Calculated properties

PBEsol (partly with r2SCAN force constants) + T-matrix and Boltzmann transport run on 4H-SiC in P63mc, B on C's site, 4H polytype, quasi-cubic (k) C site, neutral, 1 unpaired electron, 1e20 defects/cm³, averaged over directions (remark: the same calculation in r2SCAN missed its lab check; leaves out scattering by the defect's spin or reorientation; rough, as its electronic state depends on the k-points; the force constants are rough; sensitive to a small gap between the defect's levels) finished: reduction of the lattice thermal conductivity at 300 K = 45 %, added thermal resistivity at 300 K = 1.9 m K/kW
PBEsol (partly with r2SCAN force constants) + T-matrix and Boltzmann transport run on C in Fd-3m, Ca on C's site, charge -2, no free-carrier scattering, 1e20 defects/cm³ (remark: the same calculation in r2SCAN missed its lab check on dopants that give free carriers; from a small supercell, whose images affect the defect strongly) finished: reduction of the lattice thermal conductivity at 300 K = 80 %, added thermal resistivity at 300 K = 1.7 m K/kW
PBEsol (partly with r2SCAN force constants) + T-matrix and Boltzmann transport run on rhombohedral indium gallium zinc oxide in R3m, No. 160, Li at an interstitial site, ordered cell, q = +1, no phonon-electron scattering, n_def = 1e20 cm⁻³, isotropic average (remark: the same calculation in r2SCAN missed its lab check on dopants that give free carriers; the defect's scattering is probably a little low; the real, disordered material conducts heat much less well; probably a little high, from the phonon mesh) finished: reduction of the lattice thermal conductivity at 300 K = 12 %, added thermal resistivity at 300 K = 5.8 m K/kW